First-principles data

Ga2SiSe (space group I-42d, no. 122), (110)-oriented surface, 6.0 Å film; DFT-LDA; ionization potential (IP): 5.21 eV
Mo3Re2S7Te3 (space group Cm, no. 8), 2D sheet, 1 layer; SOGGA (remark: doubtful); ionization potential (IP): 4.91 eV
2H-silver aluminum oxide, (10-10)-oriented surface, 12.5 Å film; AM05; ionization potential (IP): 5.25 eV
ordered Hf0.6Ti0.4S0.8Se1.2, 2D sheet; HISS; ionization potential (IP): 6.41 eV
In3AsS3 (space group Cm), (010) surface, 4.0 Å film; r2SCAN+rVV10; ionization potential (IP): 6.02 eV
Mg2GeO4 (space group Pbam), (010) surface, 9.0 Å film; r²SCAN; ionization potential (IP): 6.74 eV
NaLiZnSe2 (space group C2/m), (110) surface, 7.6 Å film; PBEsol+D3(BJ); ionization potential (IP): 5.31 eV
ordered NiSe0.5S1.5, Te_Se center in a sheet, 1 in 6; HSE (remark: doubtful); ionization potential (IP): 5.67 eV
thallium(I) carbonate (space group C2/m, no. 12), (001)-oriented surface, 6.4 Å film; DFT-LDA; ionization potential (IP): 5.60 eV
Ga5N2As2Sb (space group R3m, no. 160), (11-20)-oriented surface, 5.6 Å film; r2SCAN+D3(BJ); ionization potential (IP): 5.11 eV
Hf2SnS6, V_S^{0} center in a sheet, 36-atom cell; HISS (remark: doubtful); ionization potential (IP): 7.00 eV
Si4C3Ge (space group Pmc21, no. 26), (110)-oriented surface, 8.6 Å film; HSE12; ionization potential (IP): 5.73 eV
BaScCuSe3 (space group P21/m, no. 11), (010)-oriented surface, 8.0 Å film; HSEsol; ionization potential (IP): 5.41 eV
MgHg2S3 (space group Cmc21, no. 36), (100)-oriented surface, 12.3 Å film; r²SCAN; ionization potential (IP): 6.21 eV
CaHSBr (space group P63mc, no. 186), (11-20)-oriented surface, 8.7 Å film; DFT-LDA; ionization potential (IP): 6.61 eV
ScSbTe (space group I4/mmm, no. 139), (100)-oriented surface, 4.1 Å film; HSE; ionization potential (IP): 5.28 eV
InSb2Se (space group P-1, no. 2), (010)-oriented surface, 20.9 Å film; HSE; ionization potential (IP): 5.10 eV
Tl2HgSe2 (space group Pbam, no. 55), (010)-oriented surface, 22.8 Å film; r2SCAN+rVV10; ionization potential (IP): 5.26 eV
HgZn2S3, (11-20) thin film, about 8 Å thick (on the ordered crystal's own axes); GGA-PBEsol; ionization potential (IP): 5.91 eV
AuAsTe (space group C2/m), (001) surface, 13.1 Å film; HSE; ionization potential (IP): 4.81 eV
SrY2F8 (space group C2, no. 5), (001)-oriented surface, 15.4 Å film; r²SCAN; ionization potential (IP): 8.40 eV
silicon dioxide, (10-11) thin film, about 14 Å thick, with Se for the outermost O; HSE; ionization potential (IP): 6.82 eV
ordered In0.5Ga0.5AlO3 (space group C2/c, no. 15), (100)-oriented surface, 8.0 Å film; r²SCAN; ionization potential (IP): 7.70 eV
Sn3Ge2Si (space group I-4m2), (100) surface, 6.5 Å film, hydrogen-capped; HSE; ionization potential (IP): 4.96 eV
GaAl2B2As5 (space group R3m, no. 160), (11-20)-oriented surface, 7.5 Å film; rev-vdW-DF2; ionization potential (IP): 5.11 eV
BaVAsO6 (space group P312, no. 149), (11-20)-oriented surface, 5.0 Å film; r²SCAN; ionization potential (IP): 8.00 eV
Li3Ba2TaN4 (space group C2/c), (001) surface, 14.4 Å film; GGA-PBEsol; ionization potential (IP): 3.08 eV
Zn6Se5Te (space group P31m, no. 157), (10-10)-oriented surface, 12.1 Å film; OFR2; ionization potential (IP): 5.63 eV
Pb4SnSe5 (space group C2/m, no. 12), (110)-oriented surface, 8.1 Å film; HISS+SOC; ionization potential (IP): 5.18 eV
Sn2Si5 (space group C2/m), (001) surface, 9.2 Å film, hydrogen-capped; HSE; ionization potential (IP): 4.92 eV
mercuric sulfide (space group P42/mnm, no. 136), (100)-oriented surface, 14.3 Å film; HSE; ionization potential (IP): 6.06 eV [measured: HgS (phase not stated): ionisation energy = 5.9 eV (photoelectric threshold)]
platinum(IV) sulfide (space group P63mc, no. 186), 2D sheet, 1 layer; r2SCAN+D3(BJ); ionization potential (IP): 6.64 eV